Within DFT-r2SCAN, Zr3NiAl3Si2 (P-62m) is found to have a 3p orbital population per Si atom (occupied states) of 3.0 and an occupied Si 3p band center relative to the Fermi level of -3.52 eV.

Within DFT-r2SCAN, Ag2SbAsS4 (Imma, #74) is found to have a 4d orbital population per Ag atom (occupied states) of 9.8, an occupied Ag 4d band center relative to the Fermi level of -4.14 eV, a 5s orbital population per Sb atom (occupied states) of 1.9, an occupied Sb 5s band center relative to the Fermi level of -8.79 eV, a 5p orbital population per Sb atom (occupied states) of 2.3 and a 4s orbital population per As atom (occupied states) of 2.0.

Within DFT-r2SCAN, Tl4P2O7 (C2/c, #15) is found to have a 2p orbital population per O atom (occupied states) of 5.0 and a VBM-referenced center of mass of the occupied O 2p partial DOS of -2.87 eV.

Within DFT-r2SCAN, Pd14AgZn (Amm2, #38) is found to have a 4d orbital population per Pd atom (occupied states) of 9.3, an occupied Pd 4d band center relative to the Fermi level of -2.50 eV, a 4d orbital population per Ag atom (occupied states) of 9.8, an occupied Ag 4d band center relative to the Fermi level of -4.42 eV, a 3d orbital population per Zn atom (occupied states) of 10 and an occupied Zn 3d band center relative to the Fermi level of -7.00 eV.

TiCoRhGe (F-43m, #216) was studied in DFT-r2SCAN, where its 4s orbital population per Ge atom (occupied states) equals 1.4, its occupied Ge 4s band center relative to the Fermi level equals -10.39 eV, its 4p orbital population per Ge atom (occupied states) equals 3.2 and its occupied Ge 4p band center relative to the Fermi level equals -4.66 eV.

Within DFT-r2SCAN, Cr2RhPt9 (P4/mmm) is found to have a 3d orbital population per Cr atom (occupied states) of 4.9, an occupied Cr 3d band center relative to the Fermi level of -2.19 eV, a 4d orbital population per Rh atom (occupied states) of 8.2, an occupied Rh 4d band center relative to the Fermi level of -2.55 eV, a 5d orbital population per Pt atom (occupied states) of 8.9 and an occupied Pt 5d band center relative to the Fermi level of -3.66 eV.

Within DFT-r2SCAN, CsPaO3 (Pm-3m) is found to have a 5p orbital population per Cs atom (occupied states) of 5.9, a VBM-referenced center of mass of the occupied Cs 5p partial DOS of -6.32 eV, a 6d orbital population per Pa atom (occupied states) of 1.6, a VBM-referenced center of mass of the occupied Pa 6d partial DOS of -2.86 eV, a 5f orbital population per Pa atom (occupied states) of 1.5 and a VBM-referenced center of mass of the occupied Pa 5f partial DOS of -1.61 eV.

Mo2IrPt (Pmmm, #47) was studied in DFT-r2SCAN, where its 4d orbital population per Mo atom (occupied states) equals 5.2, its occupied Mo 4d band center relative to the Fermi level equals -3.13 eV, its 5d orbital population per Ir atom (occupied states) equals 7.8, its occupied Ir 5d band center relative to the Fermi level equals -3.80 eV, its 5d orbital population per Pt atom (occupied states) equals 8.8 and its occupied Pt 5d band center relative to the Fermi level equals -4.46 eV.

Within r2SCAN+rVV10, BaMgAgSb2 (I-4m2, #119) is found to have a 5p orbital population per Ba atom (occupied states) of 6.0, an occupied Ba 5p band center relative to the Fermi level of -13.89 eV, a 4d orbital population per Ag atom (occupied states) of 9.9, an occupied Ag 4d band center relative to the Fermi level of -4.79 eV, a 5s orbital population per Sb atom (occupied states) of 1.8 and an occupied Sb 5s band center relative to the Fermi level of -9.24 eV.

In3Cr2Br9 (P3m1, #156) was studied in r2SCAN+U+rVV10, where its 5s orbital population per In atom (occupied states) equals 1.9, its VBM-referenced center of mass of the occupied In 5s partial DOS equals -2.14 eV, its 5p orbital population per In atom (occupied states) equals 0.8, its 3d orbital population per Cr atom (occupied states) equals 4.6, its VBM-referenced center of mass of the occupied Cr 3d partial DOS equals -2.72 eV and its 4p orbital population per Br atom (occupied states) equals 5.3.

Rb4Ce3USe8 (R-3m, #166) was studied in r2SCAN+rVV10, where its 5f orbital population per U atom (occupied states) equals 3.2, its VBM-referenced center of mass of the occupied U 5f partial DOS equals -0.13 eV, its 4p orbital population per Se atom (occupied states) equals 4.8 and its VBM-referenced center of mass of the occupied Se 4p partial DOS equals -3.12 eV.

Cs3KMn2Br9 (P-3m1, #164) was studied in r2SCAN+U+rVV10, where its 4p orbital population per Br atom (occupied states) equals 5.6 and its occupied Br 4p band center relative to the Fermi level equals -1.80 eV.